Simulation summary

[HSE06+BSE] Na₃LuCl₆ in R-3 (remark: doubtful): lowest direct exciton binding energy = 2.003 eV, lowest bright exciton energy = 5.030 eV, refractive index n at 589 nm with electron-hole interaction = 1.794
[LDA] Ni3Sn in Fm-3m: density of states N(E) averaged over approximately EF ± 0.2 eV = 0.642 states/eV per atom, average Fermi velocity = 5.013 10⁵ m/s
[SCAN+rVV10] CoCu in R-3m, at 10 GPa: density of states N(E) averaged over approximately EF ± 0.2 eV = 0.496 states/eV per atom, average Fermi velocity = 5.565 10⁵ m/s, spin polarisation near the Fermi level = -44.98 %, maximum local spin moment = 1.830 Bohr magnetons
[r2SCAN+D3(BJ)] PtNb₂S₆ in P-1, P-1 site ordering: volume = 19.4 Å³/atom
[PBEsol] In₃P₂As in P-4m2, P-4m2 chemical order, 44% hetero-pairs: ΔHf = -0.21 eV per atom
[SOGGA] Zr₃PdNi₃P₄ in Pm: density of states N(E) averaged over approximately EF ± 0.4 eV = 0.367 states/eV per atom
[optB88-vdW] AuInTe₂ in I-42d (remark: without LO-TO splitting): top zone-centre optical mode = 158 1/cm
[PBEsol] CrS in P63/mmc, +1.2% biaxial strain in the (0001) plane: strain perpendicular to the (0001) plane = -0.901 %
[PBE0] CdSnZn2Te4 in I-4: strong optical absorption onset E_onset at 10 μm⁻¹ = 2.450 eV, reflectivity R(λ = 589 nm) = 31.51 %, 589 nm refractive index = 3.559, extinction coefficient κ (λ = 589 nm) = 0.000, 193 nm refractive index = 1.566, extinction coefficient κ (λ = 193 nm) = 2.382
[WC] La₃Fe₂Sn₇ in Cmmm: net spin moment = 0.21 Bohr magnetons per atom
[HSE06] NpSb in P4/mmm (remark: doubtful: it relaxed to a cell whose proportions differ from the given one's by over 8%): C13 = 37.94 GPa, C33 = 113.4 GPa, C44 = 27.74 GPa, maximum local spin moment = 4.024 Bohr magnetons, isotropic Poisson ratio (VRH) = 0.297, longitudinal sound velocity vl (polycrystalline) = 3.149 km s⁻¹ [lab value: NpSb (Fm-3m): ordered moment 2.5 μB (for Np, 4.2 K)]
[AM05] CuAu-I-type MnNi (remark: doubtful: it includes the strain energy of another functional's geometry): ΔHf = 0.00 eV per atom
[WC] Pt₂CuZn in Pmmm: volume = 13.6 Å³/atom
[r2SCAN] ZrSnSSe₃, atomically thin sheet: IP = 6.22 eV
[HSE06] CaSc₂Te₄ in I422: ΔHf = -1.28 eV per atom
[r2SCAN] CoPd2 in C2/m, spins ferromagnetic: density of states N(E) averaged over approximately EF ± 0.2 eV = 0.769 states/eV per atom, spin polarisation near the Fermi level = -68.68 %, maximum local spin moment = 2.264 Bohr magnetons